Calculated properties

compound, system, theory, remark, out-of-plane IR intensity per cell [km/mol]
hydrogen-terminated silicon (110) with one hydrogen atom on every surface atom, "band of the symmetric C-H stretch of CH3 bonded to Si (3 modes per cell) at the reacting site after the step Si-H* + SiMe3(NMe2) → Si-SiMe3* + HNMe2, 1.3 nm² surface cell", rev-vdW-DF2, not checked against measurements; the product may have lower forms, 12
a-SiO2 with 4.1 surface OH sites per nm², "band of the bend of OH bonded to Si (mixed with the Si-O stretch of OH bonded to Si; the 3rd highest in wavenumber of 3 such; 2 modes per cell) at the reacting site after the step O-H* + SiMe3Cl → O-SiMe3* + HCl, 1.5 nm² surface cell", PBEsol, "not checked against measurements; one small patch, and a learned potential made the glass; the product may have lower forms", 77